1. Ca2TeO5 (No. 15): r²SCAN effective electron mass at 2° to the a* axis 0.47 m_e, electron effective mass m_e* along the b direction 0.53 m_e, effective electron mass at 2° to the c direction 0.55 m_e
2. MgTeO3 (Pnma): r²SCAN effective electron mass in the c direction 0.85 m_e, electron effective mass m_e* along the b direction 0.96 m_e, effective electron mass in the a direction 0.98 m_e
3. Bi2CuS3 (P-1): r2SCAN+rVV10 effective mass of electrons at an angle of 10° to the crystallographic b axis 0.32 m_e, effective electron mass at 17° to the a* axis 0.79 m_e, m_e* at 9° from the ab-plane normal 5.9 m_e
4. La2AlVO6 (No. 14): r2SCAN+U electron effective mass m_e* along the b direction 1.4 m_e, effective electron mass in the a direction 2.3 m_e